{"compound": "InGaSe2", "space_group": "R3m", "method": "PET-MAD-S 1.6+D3(BJ) (machine-learned potential)", "Voigt–Reuss–Hill shear modulus [GPa]": 18.12, "Hill Young's modulus EH [GPa]": 45.63, "single-crystal elastic constant C11 [GPa]": 82.22, "single-crystal elastic constant C12 [GPa]": 23.71, "single-crystal elastic constant C13 [GPa]": 11.76, "single-crystal elastic constant C33 [GPa]": 43.07}